Calculations on CuGa5Te8 (P-42m, tetragonal) with DFT (r2SCAN) yield a ΔH_f of -0.38 eV per atom.

Calculations on CsNaMg2As2 (P4mm, tetragonal) with hybrid DFT (HSE06) yield a ΔH_f of -0.72 eV per atom.

With optB86b-vdW, we obtain for Co3RuGeSi3 (R3, rhombohedral) (remark: doubtful: it includes the strain energy of another functional's geometry) a ΔH_f of -0.47 eV per atom.

With DFT (r2SCAN), we obtain for NaLiTiF6 (P312) a ΔH_f of -3.47 eV per atom.

With DFT (LDA), we obtain for HfRuNiSi2 (I-4m2, tetragonal) a ΔH_f of -0.77 eV per atom.

With MS1, we obtain for Mg2B2C (C2/m) (remark: doubtful) a ΔH_f of 0.31 eV per atom.

Calculations on TiNiCuAl (F-43m) with SCAN+rVV10 yield a ΔH_f of -0.58 eV per atom.

With DFT-PBEsol, we obtain for Al2CN2O2 (P63/mmc) a ΔH_f of -1.59 eV per atom.

With DFT-PBEsol, we obtain for VWIr2 (Cmmm, orthorhombic) a ΔH_f of -0.39 eV per atom.

With PET-MAD-S 1.6 (machine-learned potential), we obtain for TaW2N3 (Cm) a ΔH_f of -0.55 eV per atom.

Calculations on SnAsS3 (R-3) with r²SCAN+rVV10 yield a ΔH_f of -0.23 eV per atom.

With DFT-PBEsol, we obtain for MgLu2SiO6 (R-3, rhombohedral) a ΔH_f of -3.18 eV per atom.